Computed values

We ran r2SCAN+rVV10 on a surface Mo atom (bonded to O and 10 Mo, and to O of the adsorbate; 1.1 Å below the adsorbate-free surface's top heavy atom) beside reacted BuPO3H2 (split into C4H10O3P (on Mo) and H (on O)) on Mo(110), with half a layer of O in threefold hollows (2×1) (coverage 0.55 per nm²) (remark: other products may be lower) and found that its length of the Mo–O bond is 2.10 Å, its minimum Mo–Mo bond length is 2.62 Å, its d_max(Mo–Mo) is 3.27 Å and its Mo–O bond length to the adsorbate is 2.16 Å.
When a Mo atom (in Cl2MoO; bonded to O and 2 Cl, and to 2 Ir of the surface) of the adsorbed product of the step MoO2Cl2 → MoOCl2* + O* on adsorbate-free Ir (111) facet (coverage 0.98 per nm²) is calculated with r2SCAN+rVV10 (remark: the product may have lower forms), the length of the Mo–O bond is 1.74 Å, the minimum Mo–Cl bond length is 2.26 Å, the d_max(Mo–Cl) is 2.34 Å, the minimum Mo–Ir bond distance to the substrate is 2.37 Å, the longest Mo–Ir bond length to the surface is 2.73 Å and the vertical distance above the highest heavy atom of the adsorbate-free surface is 2.1 Å.